| formula | space group | functional | longitudinal sound velocity v_l (polycrystalline) [km/s] | transverse acoustic velocity v_T in polycrystalline form [km/s] | elastic Debye temperature θ_D [K] |
|---|---|---|---|---|---|
| ordered Ba0.75Sr0.25Mg | Im-3m | HSEsol | 3.353 | 2.043 | 197.2 |
| Al3Ga2InAs4Sb2 | Cm | PET-OMat-S (machine-learned potential) | 4.561 | 2.599 | 287.9 |
| Rh5IrSi4 | C2/m | DFT-PBEsol | 6.110 | 3.190 | 443.7 |
| InAlCdSeTe3 | P1 | DFT-PBEsol | 3.056 | 1.730 | 181.7 |
| half-Heusler BiRhHf | - | SevenNet-l3i5+D3(BJ) (machine-learned potential) | 3.897 | 1.668 | 201.8 |
| AgZnY6 | I4/mmm | DFT-PBEsol | 4.010 | 2.264 | 250.2 |
| Al5Pt | C2/m | DFT-PBEsol | 5.550 | 2.942 | 394.1 |
| Cu4LiNb | F-43m | PET-OMat-S (machine-learned potential) | 4.938 | 2.588 | 362.9 |
| Al5InAs6 | C222 | DFT-PBEsol | 5.387 | 3.005 | 346.8 |
| NbMnGa | I4mm | DFT-PBEsol | 5.407 | 2.465 | 342.8 |
| TaNb5N6 | P-6 | DFT-PBEsol | 7.835 | 4.485 | 662.3 |
| HfZr2Co6Sn3 | Immm | DFT-PBEsol | 5.362 | 2.893 | 391.2 |